Simulation summary

PET-OMat-S (machine-learned potential) gives sodium lithium bismuth sulfide (Na<sub>2</sub>LiBi<sub>3</sub>S<sub>6</sub>) (C2/m, monoclinic) a bulk modulus of 41 GPa.
PET-MAD-S 1.6 (machine-learned potential) gives In<sub>2</sub>Ga<sub>6</sub>As<sub>6</sub>BiP (Imm2, orthorhombic) a bulk modulus of 59 GPa.
GGA-PBEsol gives lutetium gallium oxide (LuGaO<sub>3</sub>) (C2/m, monoclinic) a bulk modulus of 140 GPa.
GGA-PBE gives rock-salt SrS (Fm-3m, cubic) a bulk modulus of 49 GPa. When it is measured, the bulk modulus is 58 GPa.
PET-OMat-S+D3(BJ) (machine-learned potential) gives BiSbI<sub>6</sub> (R3, rhombohedral) a bulk modulus of 11 GPa.
PET-OMat-S+D3(BJ) (machine-learned potential) gives Ca<sub>6</sub>N<sub>2</sub>SbAs (Fm-3m, cubic) a bulk modulus of 64 GPa.
GGA-PBEsol gives Zr6C5N (P-31m) a bulk modulus of 237 GPa.
MACE-MPA-0+D3(BJ) (machine-learned potential) gives MnZnPCl (R3m) (remark: not the ground state) a bulk modulus of 31 GPa.
r²SCAN predicts that K2AlInTe4 (I-42m) has a bulk modulus of 20 GPa.
rVV10 predicts that Ge<sub>4</sub>SSe<sub>3</sub> (Pm, monoclinic) has a bulk modulus of 29 GPa.
SevenNet-0 (machine-learned potential) gives the Mn-Fe-Co compound MnFeCo<sub>2</sub> (P4mm, tetragonal) a bulk modulus of 385 GPa.
optB88-vdW predicts that BiSbSeTe<sub>2</sub> (R3m, rhombohedral) has a bulk modulus of 30 GPa.